Calculations on Mg4O in R-3m (spin-orbit: if heavy) with DFT (r2SCAN) yield an electrical resistivity due to phonon scattering at 300 K along the least resistive direction of 5.31 μΩ cm, an electrical resistivity anisotropy ratio (max/min) of 4.97, a r2SCAN Ziman electron-phonon resistivity at 77 K, SOC-corrected where applicable of 0.71 μΩ cm, a relative increase in electron-phonon resistivity with temperature at 300 K in r²SCAN (spin-orbit correction included, if any) of 0.400 % per K, an electron transport relaxation time τ_tr at 300 K (Drude model, r2SCAN, incl. any SOC correction) of 20.5 fs and a r2SCAN plasma energy including any spin-orbit correction of 5.75 eV. Calculations on Co8Pt in P-31m with DFT-PBEsol yield an electrical resistivity due to phonon scattering at 300 K along the least resistive direction of 3.08 μΩ cm, an average phonon-limited current spin polarization of 91 %, an abs(mean current spin polarization), e–ph scattering only of 91 % and a maximum spin polarization of the phonon-limited current over all directions of 92 %. Calculations on Mn2FeCo2 in I4/mmm with DFT-PBEsol yield an electrical resistivity due to phonon scattering at 300 K along the least resistive direction of 17.60 μΩ cm, an abs(mean current spin polarization), e–ph scattering only of 0.00 % and a maximum spin polarization of the phonon-limited current over all directions of 0.00 %. Calculations on Pt2TeSe2 in R-3m (spin-orbit: if heavy) with the Boltzmann equation for a metal (on r²SCAN's electron-phonon coupling, with PBEsol's spin-orbit correction) yield an electrical resistivity due to phonon scattering at 300 K along the least resistive direction of 37.87 μΩ cm, an electrical resistivity anisotropy ratio (max/min) of 40.18, an electron transport relaxation time τ_tr at 300 K (Drude model, r2SCAN, incl. any SOC correction) of 15.7 fs and a line resistivity at 8 nm linewidth and 300 K (square cross-section, r2SCAN with any spin-orbit coupling correction) of 54.1 μΩ cm. With DFT (r2SCAN), we obtain for Ca4Sc3N5 in Immm an electrical resistivity due to phonon scattering at 300 K along the least resistive direction of 9.82 μΩ cm. Calculations on Y4GaSe3 in Cmcm (spin-orbit: if heavy) with DFT (r2SCAN) yield an electrical resistivity due to phonon scattering at 300 K along the least resistive direction of 40.90 μΩ cm, an electrical resistivity anisotropy ratio (max/min) of 2.32, a r2SCAN Ziman electron-phonon resistivity at 77 K, SOC-corrected where applicable of 11.14 μΩ cm, a relative increase in electron-phonon resistivity with temperature at 300 K in r²SCAN (spin-orbit correction included, if any) of 0.347 % per K, an electron transport relaxation time τ_tr at 300 K (Drude model, r2SCAN, incl. any SOC correction) of 5.6 fs and a r2SCAN plasma energy including any spin-orbit correction of 3.95 eV. Calculations on MgCuBe4 in F-43m with DFT-PBEsol yield an electrical resistivity due to phonon scattering at 300 K along the least resistive direction of 12.39 μΩ cm, an electrical resistivity anisotropy ratio (max/min) of 1.00, a resistivity due to phonon scattering at 77 K, calculated with Ziman's formula of 0.65 μΩ cm, a temperature coefficient of resistivity (TCR) due to electron-phonon scattering at 300 K of 0.514 % per K, an electron mean free time in the Drude model at 300 K of 14.0 fs and a PBEsol plasma energy of 5.32 eV. With DFT-PBEsol, we obtain for Fe3Co9Si3B in I4mm an electrical resistivity due to phonon scattering at 300 K along the least resistive direction of 13.60 μΩ cm, an average phonon-limited current spin polarization of 98 %, an abs(mean current spin polarization), e–ph scattering only of 98 % and a maximum spin polarization of the phonon-limited current over all directions of 99 %. Calculations on V2AlC MAX phase with DFT-PBEsol yield an electrical resistivity due to phonon scattering at 300 K along the least resistive direction of 12.16 μΩ cm, an electrical resistivity anisotropy ratio (max/min) of 4.01, a resistivity due to phonon scattering at 77 K, calculated with Ziman's formula of 0.88 μΩ cm, a temperature coefficient of resistivity (TCR) due to electron-phonon scattering at 300 K of 0.461 % per K, an electron mean free time in the Drude model at 300 K of 19.0 fs and a PBEsol plasma energy of 3.99 eV. With DFT-PBEsol, we obtain for Sc2ZrN3 in Immm an electrical resistivity due to phonon scattering at 300 K along the least resistive direction of 9.80 μΩ cm, an electrical resistivity anisotropy ratio (max/min) of 1.11, a resistivity due to phonon scattering at 77 K, calculated with Ziman's formula of 0.36 μΩ cm, a temperature coefficient of resistivity (TCR) due to electron-phonon scattering at 300 K of 0.519 % per K, an electron mean free time in the Drude model at 300 K of 14.7 fs and a PBEsol plasma energy of 5.66 eV. Calculations on Ni9In7Ga2 in P6/mmm with DFT-PBEsol yield an electrical resistivity due to phonon scattering at 300 K along the least resistive direction of 3.23 μΩ cm, an electrical resistivity anisotropy ratio (max/min) of 8.21, a resistivity due to phonon scattering at 77 K, calculated with Ziman's formula of 1.20 μΩ cm, a temperature coefficient of resistivity (TCR) due to electron-phonon scattering at 300 K of 0.363 % per K, an electron mean free time in the Drude model at 300 K of 25.3 fs and a PBEsol plasma energy of 4.98 eV. With DFT (r2SCAN), we obtain for Ca2LaN2 in P-3m1 (spin-orbit: if heavy) an electrical resistivity due to phonon scattering at 300 K along the least resistive direction of 11.83 μΩ cm, an electrical resistivity anisotropy ratio (max/min) of 49.64, a r2SCAN Ziman electron-phonon resistivity at 77 K, SOC-corrected where applicable of 1.60 μΩ cm, a relative increase in electron-phonon resistivity with temperature at 300 K in r²SCAN (spin-orbit correction included, if any) of 0.402 % per K, an electron transport relaxation time τ_tr at 300 K (Drude model, r2SCAN, incl. any SOC correction) of 55.0 fs and a r2SCAN plasma energy including any spin-orbit correction of 2.25 eV.